Calculated properties

We ran r2SCAN meta-GGA on Ni2(AsO4)Cl in I4_1/amd and found that its magnetic moment is 0.0 μB/atom.
When InSb2S4Cl in C2/m is calculated with r2SCAN+rVV10, the magnetic moment is 0.0 μB/atom.
We ran r2SCAN meta-GGA on Ba2RuH6 in Fm-3m and found that its magnetic moment is 0.0 μB/atom.
We ran r2SCAN meta-GGA on LiSc2F7 in I-4m2 and found that its magnetic moment is 0.0 μB/atom.
When Na3Sm5Rh5Ta3O24 in P2_1/m is calculated with r2SCAN meta-GGA (remark: 4f moments left out), the magnetic moment is 0.0 μB/atom.
We ran r2SCAN meta-GGA on SrCaPt2Cd in Pnma and found that its magnetic moment is 0.0 μB/atom.
We ran r2SCAN+rVV10 on Ca2AgBiTe4 in Cmmm and found that its magnetic moment is 0.0 μB/atom.
We ran r2SCAN+rVV10 on TlSbPo2 in P6_3/mmc and found that its magnetic moment is 0.0 μB/atom.
We ran r2SCAN meta-GGA on Zn3Be2S5 in Cm and found that its magnetic moment is 0.0 μB/atom.
When MgInAlTe4 in I-4 is calculated with r2SCAN+rVV10, the magnetic moment is 0.0 μB/atom.
When CsAg3Hg2SnAs4Se12 in P1 is calculated with r2SCAN+rVV10, the magnetic moment is 0.0 μB/atom.
When AlSiAs in P3m1 is calculated with r2SCAN meta-GGA, the magnetic moment is 0.0 μB/atom.
When AgAs6 in R-3 is calculated with r2SCAN meta-GGA, the magnetic moment is 0.0 μB/atom.
When Na2NiO2 in I4/mmm is calculated with r2SCAN+U, the magnetic moment is 0.0 μB/atom.
We ran r2SCAN+rVV10 on LiAgCl2 in R-3m and found that its magnetic moment is 0.0 μB/atom.
When ZnGa4As4S in Imm2 is calculated with r2SCAN meta-GGA, the magnetic moment is 0.0 μB/atom.